tungsten titanium silicide (WTiSi₂) (space group Imm2, No. 44) was studied in DFT-PBEsol, where its lowest q = 0 optical phonon frequency ν_opt (minus sign if imaginary) equals 94.77 1/cm.